| formula | space group | case | method | remark | result |
|---|---|---|---|---|---|
| PdPtTe2Se2 | P3m1 | - | PBE | - | D(E) averaged from about 0.4 eV below to about 0.4 eV above E_F 0.383 states/eV per atom |
| PbSi3C3Sn | - | neutral missing C atom (v(C)) (site 1 of 3) in a sheet, 32-atom supercell | PBE | doubtful | D(E) averaged from about 0.4 eV below to about 0.4 eV above E_F 0.112 states/eV per atom |
| Ni3CuAuAg3Sn4 | P2/m, no. 10 | - | BLYP | - | D(E) averaged from about 0.4 eV below to about 0.4 eV above E_F 0.467 states/eV per atom |
| ScZrCo4 | F-43m | - | PBEsol | - | D(E) averaged from about 0.4 eV below to about 0.4 eV above E_F 1.226 states/eV per atom |
| niobium tungsten molybdenum selenide NbWMo2Se8 | P-6m2, no. 187 | - | LAK | - | D(E) averaged from about 0.4 eV below to about 0.4 eV above E_F 0.218 states/eV per atom |
| vanadium selenide VSe2 | - | Al incorporated on the vanadium sublattice (Al(V)) in a sheet, biaxial ε_∥ = +1.6%, doping level 1 in 12 | PBEsol | not the ground state | D(E) averaged from about 0.4 eV below to about 0.4 eV above E_F 0.573 states/eV per atom; spin polarisation of the electronic states near the Fermi level 1.11 %; maximum local spin moment 0.846 μ_B |
| KAu4In6 | P-6m2 | Cd substituting for In (4-fold site), 16.7% Cd | LAK | - | D(E) averaged from about 0.4 eV below to about 0.4 eV above E_F 0.317 states/eV per atom |
| Ru-Ga compound Ru3Ga4 | P-1, no. 2 | neutral missing Ru atom (v(Ru)) (10-fold site), 35-atom supercell | PBEsol | - | D(E) averaged from about 0.4 eV below to about 0.4 eV above E_F 0.691 states/eV per atom |
| 2H-TaSe2 | - | neutral missing Se atom (v(Se)), 24-atom supercell | r2SCAN+D3(BJ) | doubtful | D(E) averaged from about 0.4 eV below to about 0.4 eV above E_F 0.442 states/eV per atom |
| delta-Al3Ni2 | - | neutral missing Ni atom (v(Ni)), 30-atom supercell | PBE | - | D(E) averaged from about 0.4 eV below to about 0.4 eV above E_F 0.307 states/eV per atom |
| molybdenum tungsten nitride MoW2N3 | R32, no. 155 | - | r2SCAN | - | D(E) averaged from about 0.4 eV below to about 0.4 eV above E_F 0.534 states/eV per atom |
| Ti4S4Te3Se | - | two-dimensional crystal | PBEsol | - | D(E) averaged from about 0.4 eV below to about 0.4 eV above E_F 0.644 states/eV per atom |